Calculated properties

the reaction AlH* → Al* + H* on W(110)
functional: optB88-vdW//rev-vdW-DF2
remark: this method puts whole depositions too far uphill
reaction energy relative to isolated adsorbed species, without coadsorbate interactions: -0.32 eV

the reaction Si3H8* + Cl* → SiH3SiH2SiH2* + HCl* on Si-terminated NiSi2(111)
functional: RPBE//rev-vdW-DF2
remark: not checked against measurements
reaction energy relative to isolated adsorbed species, without coadsorbate interactions: 0.59 eV

β-Si<sub>3</sub>N<sub>4</sub>(0001) slab carrying 6.0 OH and 6.0 NH surface groups per nm², reaction EtOH → OEt* + H* (by O-H scission, opening one of the surface's Si-N bonds; EtOH = ethanol), 1.50 nm² periodic slab model
functional: ωB97M-V//r²SCAN+rVV10
remark: not checked against measurements; the slab has a lower form
reaction energy from the separated reactants to the adsorbed products: 0.33 eV

the reaction Ru(tmm)* → Ru* + tmm* on Al-terminated RuAl(100), tmm: trimethylenemethane
functional: optB88-vdW//rev-vdW-DF2
remark: this method puts whole depositions too far uphill
reaction energy relative to isolated adsorbed species, without coadsorbate interactions: -0.08 eV

CH<sub>3</sub>CNCH<sub>3</sub>* → CH<sub>3</sub>CNCH<sub>2</sub>* + H* on the Al-terminated θ-CuAl<sub>2</sub>(001) surface
functional: RPBE//rev-vdW-DF2
remark: not checked against measurements
reaction energy relative to isolated adsorbed species, without coadsorbate interactions: 0.30 eV

CH<sub>3</sub>(ads) → CH<sub>2</sub>(ads) + H(ads) on Rh(111) (CH<sub>3</sub> precoverage 6.0 nm⁻²), periodic surface cell of 1.01 square nanometres
functional: RPBE//rev-vdW-DF2
remark: not checked against measurements; the search may have missed a lower arrangement of the layer
reaction energy relative to isolated adsorbed species, without coadsorbate interactions: -0.27 eV

clean (110) facet of Mo, reaction [C4H9S]* + Mo(cht)(CO)3 → [C4H9S]Mo(cht)(CO)2* + CO (Mo(cht)(CO)3 = tricarbonyl(cycloheptatriene)molybdenum) at a full inhibitor layer of butanethiol (bound by BuSH → C4H9S* + ½ H2; 5.9 per nm²), 1.54 nm² periodic slab model
functional: rev-vdW-DF2//r²SCAN+rVV10
remark: not checked against measurements; the separated products may be too high
ΔE<sub>rxn</sub> (separated reactants → separated products): 2.70 eV

reaction O2* → 2 O* on Ru(0001) precovered with 1.3 chd per nm², 1.59 nm² cell, chd: 1,3-cyclohexadiene
functional: optB88-vdW//rev-vdW-DF2
remark: not checked against measurements; an adsorbed state may be short-lived; the search may have missed a lower arrangement of the layer
reaction energy relative to isolated adsorbed species, without coadsorbate interactions: -3.72 eV